Compound & Symmetry & Case & Method & Remark & Formation enthalpy [eV] \\
\hline
TlAlF$_4$ & I4/mcm, tetragonal & neutral Al vacancy, 24-atom cell, from the pure elements & DFT-PBEsol & - & 13.49 \\
1T-TiS$_2$ & - & neutral native Ti interstitial, under +1.5% of biaxial strain in the (0001) plane, 27-atom cell, Ti-rich & PBE+D3(BJ) & - & -3.04 \\
Ti3Co3Ge2Si & P3 & neutral Ge vacancy (next to 6 Co and 3 Ti), 27-atom cell, from the pure elements & DFT-PBE & doubtful: it includes the strain energy of another functional's geometry & 2.16 \\
MgHg2Zn3S6 & Cm & neutral S vacancy (site 5 of 6), 24-atom cell, from the pure elements & DFT (r2SCAN) & - & 1.87 \\
Sn$_4$S$_4$SeTe$_3$ & Cm, monoclinic & neutral Se-on-Sn antisite (next to 4 S, 1 Se and 1 Te), 24-atom cell, from the pure elements & MACE-MPA-0 (machine-learned potential) & - & 1.91 \\
ScAl$_2$N$_3$ & P$\bar{3}$m1, trigonal & neutral Al-on-Sc antisite, 36-atom cell, from the pure elements & PET-OMat-S (machine-learned potential) & - & 0.54 \\
ordered SnS$_{1.5}$Te$_{0.5}$ & Ima2, orthorhombic & neutral native S interstitial, 24-atom cell, from the pure elements & PBE+D3 & doubtful: it includes the strain energy of another functional's geometry & 0.19 \\
WMoSi4 & P4/mmm & neutral Si-on-Mo antisite, 24-atom cell, from the pure elements & DFT (r2SCAN) & doubtful: it includes the strain energy of another functional's geometry & 6.07 \\
BaLaAlO$_4$ & I4mm, tetragonal & neutral Ba vacancy, 35-atom cell, from the pure elements & MACE-MPA-0+D3(BJ) (machine-learned potential) & - & 7.14 \\
Li2AgCl3 & Immm & neutral Ag interstitial, 30-atom cell, from the pure elements & SevenNet-l3i5+D3(BJ) (machine-learned potential) & - & 1.80 \\
ordered Hf$_{0.5}$Ti$_{0.5}$N & P4/mmm, tetragonal & neutral N vacancy (next to 4 Hf and 2 Ti), 32-atom cell, from the pure elements & DFT-PBEsol & - & 3.66 \\
ordered Sn$_{0.5}$Ge$_{0.5}$O$_2$ & P2/c, monoclinic & neutral Ge vacancy, 24-atom cell, from the pure elements & DFT-PBEsol & - & 11.91 \\
YScInN3 & P3m1 & neutral In-on-Sc antisite, 24-atom cell, from the pure elements & PET-OMat-S (machine-learned potential) & - & 4.42 \\
HfVH4 & R-3m & neutral V vacancy, 24-atom cell, from the pure elements & DFT-PBE & - & 0.97 \\
InGaAlSb$_3$ & P1, triclinic & neutral In vacancy (site 2 of 2), 24-atom cell, from the pure elements & PET-OMAD-S (machine-learned potential) & - & 2.17 \\
costibite CoSbS & Pmn21 & neutral S-on-Sb antisite, 24-atom cell, from the pure elements & SevenNet-0 (machine-learned potential) & - & 0.14 \\
HfTa4C5 & C2/m & neutral N interstitial, 30-atom cell, from the pure elements & DFT-PBE & doubtful: it includes the strain energy of another functional's geometry & 4.01 \\
YLuTa$_2$O$_8$ & P2, monoclinic & neutral Li interstitial, 24-atom cell, from the pure elements & DFT-PBEsol & doubtful: it includes the strain energy of another functional's geometry & 0.57 \\
Y$_2$Ga$_2$AlInN$_6$ & P1, triclinic & neutral Y vacancy (site 1 of 2), 36-atom cell, from the pure elements & DFT-PBE & - & 8.45 \\
Si7Ge & P-43m & neutral Ge vacancy, 32-atom cell, Si-rich & vdW-DF-cx & doubtful: it includes the strain energy of another functional's geometry & 3.81 \\
ZrTi7N4 & Amm2 & neutral Ti vacancy (site 2 of 4), 24-atom cell, from the pure elements & r²SCAN+SOC & doubtful: it includes the strain energy of another functional's geometry & 3.74 \\
Pb$_2$Si$_3$C$_5$ & C2, monoclinic & neutral C vacancy (site 3 of 3), 30-atom cell, from the pure elements & DFT-PBE & - & 1.11 \\
WMoSTe$_3$ & P3m1, trigonal & neutral Mo vacancy, 24-atom cell, from the pure elements & rev-vdW-DF2 & - & 2.84 \\
Zr2Sn2S7Se & Cm & neutral S vacancy (site 3 of 5), 24-atom cell, from the pure elements & DFT (r2SCAN) & - & 1.52 \\